RPBE//rev-vdW-DF2 run on breakup of surface-bound Ru(CH₂CHCHCH₂)(CO)₃ into adsorbed Ru(CO)₃ and CH₂CHCHCH₂ fragments on the (0001) face of ruthenium already carrying 7.5 CO per square nanometer, surface cell area 1.59 nm² (remark: the saddle has no imaginary mode on a rigid slab) finished: transition-state energy referenced to the vapour-phase reactant = 2.63 eV
rev-vdW-DF2 run on the reaction MoOF4* → MoF4* + O* on Mo(110) precovered with 10.7 O per nm², 1.12 nm² cell (remark: this method missed its lab check on clean surfaces' barriers; the layer has a lower arrangement that the search missed; the layer rearranges into a higher form than its reference, and a lower one may exist) finished: transition-state energy referenced to the vapour-phase reactant = -0.78 eV, transition-state energy relative to that on the clean surface, both referenced to the gas phase = 2.69 eV